Computed values

When Ga diffusion along the Σ7 (21-30)[0001] symmetric tilt grain boundary in hcp Ru is calculated with r2SCAN meta-GGA (remark: this method missed its lab check), the migration barrier of the pair of substitutional Ga and a vacancy on Ru sites (along [4-510]) is 2.62 eV.